Sc2VAl3 (space group R-3m) was studied in r²SCAN, where its spectral reflectance R(λ) at 450 nm equals 52 %, its spectral reflectance R(λ) at 550 nm equals 56 %, its spectral reflectance R(λ) at 633 nm equals 54 % and its spectral reflectance R(λ) at 650 nm equals 53 %.
Ti4SiPN2 (space group P-6m2) was studied in r²SCAN, where its spectral reflectance R(λ) at 450 nm equals 53 %, its spectral reflectance R(λ) at 550 nm equals 60 %, its spectral reflectance R(λ) at 633 nm equals 59 % and its spectral reflectance R(λ) at 650 nm equals 59 %.
Within r²SCAN, InNb2S4 (space group Imm2) is found to have a spectral reflectance R(λ) at 450 nm of 42 %, a spectral reflectance R(λ) at 550 nm of 36 %, a spectral reflectance R(λ) at 633 nm of 33 % and a spectral reflectance R(λ) at 650 nm of 32 %.
Within r²SCAN, LaMgPd6 (space group P4/mmm) is found to have a spectral reflectance R(λ) at 450 nm of 52 %, a spectral reflectance R(λ) at 550 nm of 47 %, a spectral reflectance R(λ) at 633 nm of 48 % and a spectral reflectance R(λ) at 650 nm of 49 %.
Ta4AuC2P (space group P-6m2) was studied in r²SCAN, where its spectral reflectance R(λ) at 450 nm equals 44 %, its spectral reflectance R(λ) at 550 nm equals 53 %, its spectral reflectance R(λ) at 633 nm equals 55 % and its spectral reflectance R(λ) at 650 nm equals 55 %.
NiZn2 (space group Cmcm) was studied in r²SCAN, where its spectral reflectance R(λ) at 450 nm equals 48 %, its spectral reflectance R(λ) at 550 nm equals 57 %, its spectral reflectance R(λ) at 633 nm equals 62 % and its spectral reflectance R(λ) at 650 nm equals 63 %.
FePS (space group Pmn21) was studied in r²SCAN, where its spectral reflectance R(λ) at 450 nm equals 47 %, its spectral reflectance R(λ) at 550 nm equals 44 %, its spectral reflectance R(λ) at 633 nm equals 41 % and its spectral reflectance R(λ) at 650 nm equals 42 %.
Sc4HfPt5 (space group P4/mmm) was studied in r²SCAN, where its spectral reflectance R(λ) at 450 nm equals 13 %, its spectral reflectance R(λ) at 550 nm equals 53 %, its spectral reflectance R(λ) at 633 nm equals 63 % and its spectral reflectance R(λ) at 650 nm equals 64 %.